Computed values

PBEsol on HSE06 geometries predicts that the (In_Hf + Ti_Hf) complex in monoclinic HfO₂ (P2₁/c, no. 14) (charge 0, spin 1/2, about C1 symmetry, nucleus: Hf with 7 O at 2.04 to 2.21 Å, 2.21 Å from the atom with the most spin) (remark: hardly checked against measurements for such a metal; a lower, rearranged state exists; the isotropic part lacks core polarization) has an isotropic hyperfine coupling constant of ¹⁷⁷Hf of -11.8 MHz and a ¹⁷⁷Hf anisotropic hyperfine parameter b (A∥ = a + 2b) of -0.30 MHz.